EV93 run on CaCu2S2 (P-3m1), (11-20) surface, 7.7 Å film finished: ionization potential = 3.50 eV
r2SCAN run on InCdBr3 (Pnma), (001) surface, 15.1 Å film finished: ionization potential = 5.94 eV
LDA run on alpha-caesium perrhenate, (001) surface, 7.3 Å film finished: ionization potential = 7.41 eV
HSE06 run on CdZn2O3 (I-4m2), (100) surface, 9.9 Å film finished: ionization potential = 6.41 eV
rev-vdW-DF2 run on Janus SnSSe (P3m1), sheet, 5 layers (remark: doubtful) finished: ionization potential = 6.56 eV
r2SCAN run on spinel manganese(IV) oxide, (001) surface, 4.0 Å film (remark: not the ground state) finished: ionization potential = 5.97 eV
rev-vdW-DF2 run on WMoS2Se2 (Pmc21), 2D form, 1 layer finished: ionization potential = 5.67 eV
rev-vdW-DF2 run on PbSnTe2, thin (11-20)-oriented layer, about 9 Å thick ({110} on the underlying cubic axes), with Se for the outermost Te finished: ionization potential = 4.59 eV
r²SCAN+D3(BJ)-ATM run on SnGe (P21), (001) surface, 15.1 Å film, hydrogen-capped finished: ionization potential = 5.00 eV
LDA run on MgAg2GeS4 (I-4), (100) surface, 11.3 Å film finished: ionization potential = 6.26 eV
HISS run on K2CdCl4 (C2/m), (100) surface, 11.5 Å film finished: ionization potential = 7.60 eV
PBEsol run on Fr4RbBr5 (Immm), (010) surface, 3.6 Å film finished: ionization potential = 5.51 eV